DFT results

Formula; Space group; Case; Theory; Lowest plasmon excitation energy (polarization-averaged or polarized along the best-conducting direction) [eV]
BaCaCu2Si2; P-3m1, no. 164; -; r2SCAN, for the best-conducting or the mean polarisation; 3.00
HgIn2Sn2; P21/m; -; r2SCAN+rVV10, for the best-conducting or the mean polarisation; 11.95
SrCdAl; Imma; wavelength: 300, thickness: 10; PBE, for the best-conducting or the mean polarisation; 10.22
YPtP; P-6m2, no. 187; -; r2SCAN, for the best-conducting or the mean polarisation; 17.49